Simulation summary

Crystal & Case & Functional & Remark & Result \\
\hline
Σ = 5 (210) symmetric tilt boundary about [001] in fcc copper decorated with substitutional ruthenium & one Ru atom per 0.14 nm² of boundary, pulled along its normal at 0 K with the lateral lattice held, 30-site bicrystal 3.6 Å across at its narrowest with boundaries 12 Å apart, strain counted from the clean bicrystal's length, tension positive & DFT (PBEsol) & not fully relaxed & normal stress (at 30% strain) 16.0 GPa \\
Si substituting for Mo at the Σ5 (310)[001] symmetric tilt grain boundary in bcc Mo & one Si atom per 0.31 nm² of boundary, pulled along its normal at 0 K with the lateral lattice held, 52-site bicrystal 5.2 Å across at its narrowest with boundaries 13 Å apart, strain counted from the clean bicrystal's length, tension positive & RPBE & not fully relaxed & normal stress (at 15% strain) 16.3 GPa; normal stress (at 18% strain) 12.8 GPa \\